First-principles data

monoclinic HfO$_{2}$, W$_\text{Hf}$ defect, M$_{tot}$ = 1 μ_B at q = +1, M$_{tot}$ = 2 μ_B at q = 0 / HSE06 (remark: such barriers missed their lab check, and real ones can be far lower) / classical capture barrier from the configuration-coordinate curves (electron capture at charge +1) 0.40 eV / Marcus capture barrier (electron capture at charge +1) 0.40 eV